| crystal | space group | system | method | remark | result |
|---|---|---|---|---|---|
| a-SiO2 (4.1 OH/nm²) | - | surface O atom (bonded to H and Si, and to Hf of the adsorbate; donating an H bond to O; 0.5 Å below the adsorbate-free surface's top heavy atom) beside intact adsorbed HfF4, coverage 0.69 per nm² | r2SCAN on r2SCAN+rVV10 geometries | one small patch, and a learned potential made the glass; the surface is metastable, as it has a lower form | initial-state Bader charge of O (no core hole) -1.51 e; q_Bader(O) with the core hole (hole charge included) -0.87 e |
| amorphous oxide of Ga and Zn in the atomic ratio 1:2 | - | O atom (bonded to 2 Ga and 1 Zn; to 3 Ga without the defect; 2.50 Å from the defect) at an O vacancy (charge +2; the missing O was bonded to 1 Ga and 2 Zn; nearest metals Zn at 2.1 Å, Ga at 2.5 Å, Zn at 2.5 Å, Ga at 2.6 Å and Ga at 3.7 Å) | r²SCAN | such values missed their lab check; a learned potential made the glass | NQCC C_Q for ¹⁷O 4.19 MHz; asymmetry parameter η of the electric field gradient tensor 0.41 |
| H2SO4 attack on an In(OH)2(H2O)-OIn(OH)2(H2O) cluster representing In2O3 with In–O bond rupture in aqueous medium | - | 3 further explicit waters, etchant at 1 mol/L, its parts already together, a path on which the metal first binds the new group | LC-ωPBE-D3(BJ)/SMD//B3LYP-D4 | this method missed its lab check; the metal has fewer neighbors than in many solids, so may react far more easily than its film; the metal may hold too few waters; ωB97M-V's barriers on metals are below measured ones; forms with a further bridge, which can be much lower, were left out | free energy of activation ΔG_act (25 °C, max. rise from reactants or any prior minimum) 55.3 kJ mol⁻¹; lg(k/s⁻¹) per bond from Eyring theory at 25 °C and c(preassociated etchant) = 1 mol/L 3.1 |
| a-HfO2 (6.7 OH/nm²) | - | reaction O-[C5H13O2Si]* + HfCp(NMe2)3 → O-Hf(C5H5)(NMe2)2* + [C5H13O2Si]NMe2* (HfCp(NMe2)3 = (cyclopentadienyl)tris(dimethylamido)hafnium) at a full inhibitor layer of trimethoxy(propyl)silane (bound by Si(nPr)(OMe)3 + H* → SiC5H13O2* + CH4O; 2.5 per nm²), less one molecule per cell,, 1.19 nm² cell | rev-vdW-DF2//r2SCAN+rVV10 | not checked against measurements; one patch of a glass that a learned potential made; other bonds change too | reaction energy with the products still adsorbed, referenced to the separated reactants 0.13 eV |
| gas-phase reaction TiEt4 + NH3 → TiEt3(NH2) + C2H6 | - | - | PBE0-D3(BJ) | not checked against measurements | reaction enthalpy change, ΔH_rxn (298 K) -112.4 kJ mol⁻¹; ΔS of reaction at T = 298 K and p = 1 bar -3 J/(mol K) |
| the aqueous equilibrium C3H4O4 ⇌ C3H3O4⁻ + H⁺ | - | ligand, in any protonation state: malonate | r2SCAN-D4/SMD//B3LYP-D4 with no outer waters and a literature proton hydration energy | the same calculation in ωB97M-V/SMD missed its lab check; the method's mean absolute error on like measurements is 3.4 log units | acid dissociation exponent at 25 °C -0.3 |
| gas-phase dissociative electron attachment e⁻ + InMe(hfac) → InMe + hfac⁻ | - | hfac: hexafluoroacetylacetonato | ωB97M-V//ωB97X-D3(BJ) | not checked against measurements | thermochemical onset at 0 K -1.30 eV |
| gaseous C8H24GeN4O4 (SMILES CN(C)[O][Ge]([O]N(C)C)([O]N(C)C)[O]N(C)C) | - | from the crystal with space group P-1, 2 formula units per primitive cell | rev-vdW-DF2 | - | molecular dipole moment 1.71 D; mean Ge-O bond length 1.795 Å |
| free-standing θ-Al2O3(100) slab (C2/m) with 6 cation layers | - | indexed on a 11.8 × 2.9 × 5.6 Å cell, 2×1 cell, with 2 H2O taken up on each face per 33 Å² cell | PBEsol on r2SCAN+rVV10 geometries | the same calculation in r2SCAN+rVV10 missed its lab check | specific surface energy (mean of both faces, relative to the crystal and free H2O at 0 K) -0.02 J/m²; adsorption energy per H2O relative to the bare film (negative if favorable) -0.765 eV |
| step in which adsorbed CH2C(CH2)CH2O and adsorbed O react to give adsorbed CH2C(CH2)CHO and adsorbed OH on Ru(10-11) | - | - | RPBE//rev-vdW-DF2 | - | transition-state energy relative to the separately adsorbed reactants 1.52 eV |
| breaking of the Si-N bond by OH⁻(aq) in SiN_x modeled as the cluster Si(OH)3-NH2 | - | 3 further explicit waters, etchant at 1 mol/L, associative path | r2SCAN-D4/SMD//B3LYP-D4 | this method missed its lab check | ΔG of the reactant complex vs. separated reactants (25 °C) -12.0 kJ mol⁻¹; free energy of the Si–O bond-forming transition state TS1 relative to the isolated reactants at 25 °C 38.9 kJ mol⁻¹; free energy of intermediate 1 (adduct) at 25 °C with respect to the separated reactants 16.5 kJ mol⁻¹; relative Gibbs energy of TS2 (hydrogen transfer, 25 °C, separated reactants as zero) 23.2 kJ mol⁻¹; ΔG(IM2) relative to isolated reactants (adduct, T = 25 °C) -4.8 kJ mol⁻¹; free energy of the H-transfer transition state TS3 relative to the isolated reactants at 25 °C -0.6 kJ mol⁻¹ |
| wurtzite AlN with In on 41.7% of the cation sites | - | stress-free, one quasi-random Al28In20N48 cell, single domain | LDA | not checked against measurements | elastic constant C11 307 GPa; elastic constant C12 129 GPa; elastic constant C13 107 GPa; elastic constant C33 320 GPa; elastic constant C44 79 GPa |
| an O vacancy near the interface of SiO2 on Si(001) (model 3) | - | 2.7 Å into the amorphous SiO2 from interface 1, at a site bonded to 2 Si | HSE | one site in one model; this method missed its lab check | isotropic 29Si hyperfine parameter at the most spin-polarized atom in charge state +1 -754.9 MHz |
| CH2CHCHCH2 adsorbed on Ir(211) | - | - | optB88-vdW//rev-vdW-DF2 | the same calculation in rev-vdW-DF2 missed its lab check on binding energies | ΔG_ads (harmonic approximation, 200 °C, 10 Pa) -1.89 eV; ΔG_ads (harmonic approximation, 300 °C, 10 Pa) -1.60 eV; ΔG_ads (harmonic approximation, 400 °C, 10 Pa) -1.32 eV |
| ZnF2 (110) surface | - | reaction Zn* + 2 F* + 2 Al(CH3)3(g) → Zn vacancy + Zn(CH3)2(g) + 2 AlF(CH3)2(g) at a top Zn atom (originally bonded to 5 F), 1.65 nm² cell | RPBE//r2SCAN+rVV10 | r2SCAN+rVV10 missed its lab check on which materials etch | overall energy of reaction per atom etched -0.60 eV |
| the gas-phase reaction [Sn(NMe2)2]2 → 2 Sn(NMe2)2 | - | - | a collision-limit estimate on r2SCAN-D4//PBE0-D3(BJ) | not checked against measurements | upper bound on log10(k∞/s⁻¹) at 200 °C 6.7; upper bound on log10(k∞/s⁻¹) at 300 °C 9.0; upper bound on log10(k∞/s⁻¹) at 400 °C 10.6 |
| InGaZnO4 (amorphous, low density, 5.53 g/cm³) | - | Zn atom (bonded to 5 O at 1.91 to 2.16 Å), defect-free, quenched sample 3 | r²SCAN | such values missed their lab check; a learned potential made the glass | ⁶⁷Zn quadrupolar coupling constant C_Q -9.0 MHz; asymmetry parameter η of the electric field gradient tensor 0.38 |
| the gas-phase dissociation SiMe3(NHSiMe3) → SiMe2(NHSiMe3) + CH3 | - | - | B2GP-PLYP-D3(BJ)//ωB97X-D3(BJ) | not checked against measurements | energy required to break the bond at T = 0 K 3.84 eV |
| heavily doped InGaZnO4 (R3m) in which 1.4×10²¹ zirconium atoms per cm³ replace 11.1% of the gallium atoms | - | crystal with Ga and Zn in separate layers, periodic array of neutral dopants, at the undoped r2SCAN lattice, no spin-orbit coupling | r²SCAN | the same calculation in HSE06 missed its lab check | theoretical ΔEg on doping (host-like band edges) 0.114 eV |
| gaseous TeCl3⁻ | - | singlet, anion of: tellurium trichloride | ωB97X-D3(BJ) | - | harmonic vibrational wavenumber (mode 1 of 6, in increasing order) 88 cm^-1; harmonic vibrational wavenumber (mode 2 of 6, in increasing order) 110 cm^-1; harmonic vibrational wavenumber (mode 3 of 6, in increasing order) 141 cm^-1; harmonic vibrational wavenumber (mode 4 of 6, in increasing order) 233 cm^-1; harmonic vibrational wavenumber (mode 5 of 6, in increasing order) 261 cm^-1; harmonic vibrational wavenumber (mode 6 of 6, in increasing order) 371 cm^-1 |
| Mo(110) surface with a 1/2 ML (2×1) oxygen overlayer in threefold sites | - | surface Mo atom (bonded to 2 O and 10 Mo, and to O and C of the adsorbate; 1.0 Å below the adsorbate-free surface's top heavy atom) beside intact adsorbed Mo(CO)6, coverage 0.89 per nm² | RPBE ΔSCF on r2SCAN+rVV10 geometries | its lab check passed, but had no case like this; at best metastable, as a reacted form is lower | Mo 3d5/2 BE (vs. EF, one-point calibration to experiment) 228.35 eV; Mo 3d5/2 binding energy shift relative to the substrate peak 0.45 eV |
| AlN (wurtzite), Dy content 33.3% of cation sites | - | stress-free, one quasi-random Al32Dy16N48 cell | r²SCAN | the same calculation in r2SCAN+rVV10 missed its lab check | electronic dielectric constant in the basal plane 5.24; electronic contribution-only relative permittivity ε∞,33, 3 ∥ c 5.32 |
| BN | F-43m | Zn on B's site, in its lowest form at each charge | DD-r2SCAN | not checked against measurements | V_rel (q = +1, EF = VBM) 9.5 Å^3; relaxation volume ΔV_rel of the +1 charge state, Fermi energy at the conduction band edge 10.1 Å^3; rate of change of the formation energy with equibiaxial tensile strain in (001), charge +1, Fermi level at the top of the valence band -380 meV/%; strain sensitivity of the defect formation energy under [110] uniaxial tensile stress, signed minimum over orientations (q = +1, Fermi level at VBM) -222 meV/%; upper limit over orientations of the formation energy vs. tensile strain slope, uniaxial stress along [110], charge +1, Fermi energy at the valence band edge -162 meV/% |
| gaseous AsH2(NEt2)⁺ | - | doublet, cation of: (diethylamino)arsine | ωB97X-D3(BJ) | the ion is at best metastable | ZPVE 4.245 eV |